Computed values

Crystal; Symmetry; Theory; Largest atomic moment [μB]; Magnetisation [T]; Lead of parallel spins over the best other order [meV per magnetic atom]
Li4CrCl6F; F-43m; r²SCAN+U; 2.75; 0.00; -1